Computed values

When the Ag3TaS4 (310) surface (space group Pnma) is calculated with r2SCAN+rVV10 (remark: perhaps lowered by a distortion), the surface energy is 0.32 J/m².